DFT results

gaseous MeSO3H, name: methanesulfonic acid / ωB97M-V//ωB97X-D3(BJ) / O 2p share of the extra electron's orbital in the fragmented anion: 62 % / S 3p share of the extra electron's orbital in the fragmented anion: 16 % / S 3s share of the extra electron's orbital in the fragmented anion: 12 % / share of the extra electron's orbital in the fragmented anion that lies outside the free atoms' occupied shells: 6 % / root-mean-square radius of the extra electron's orbital in the fragmented anion: 1.6 Å
gaseous HOF, name: hypofluorous acid / ωB97M-V//ωB97X-D3(BJ) / O 2p share of the extra electron's orbital in the fragmented anion: 52 % / F 2p share of the extra electron's orbital in the fragmented anion: 47 % / root-mean-square radius of the extra electron's orbital in the fragmented anion: 1.5 Å